Compound; Symmetry; Case; Theory; Remark; Surface energy [J/m²]
ScVC₂; R3̄m, rhombohedral; (112̄0) surface, 9.2 Å thick; WC; doubtful: it includes the strain energy of another functional's geometry; 2.7
WGeSi; Cmcm, orthorhombic; (010) surface, 12.1 Å thick; PBE; -; 1.8
FeB-type HfSi; Pnma; (100) surface, 6.8 Å film; WC; doubtful: it includes the strain energy of another functional's geometry; 2.6
Ta₃WMo₂; Amm2, orthorhombic; (010) surface, 6.4 Å thick; EAM (force field); -; 2.5
GaAlSb2; R3m; (11-20) surface, 6.6 Å film; PBEsol+D3; doubtful: it includes the strain energy of another functional's geometry; 0.8
NbP; I41md; (110) surface, 3.5 Å film; RPBE; doubtful: it includes the strain energy of another functional's geometry; 1.9
RuCoSi2Sb2; R3m; (11-20) surface, 4.2 Å film; PBEsol; -; 0.8
silver bismuth sulfide; R3̄m, rhombohedral; (112̄0) surface, 8.3 Å thick; PET-OMat-S+D3(BJ) (machine-learned potential); -; 0.4
TaNbCN; P3m1; (11-20) surface, 4.5 Å film; PBE; -; 2.8
SnSiO₄; Pmn2₁, orthorhombic; (100) surface, 6.0 Å thick; rigid-ion Morse (force field); -; 1.4
Ti4AgCu; P4/mmm; (110) surface, 4.1 Å film; MACE-MPA-0 (machine-learned potential); -; 1.5
IrNi2Cu; Pmmm; (110) surface, 8.4 Å film; PBE; doubtful: it includes the strain energy of another functional's geometry; 1.8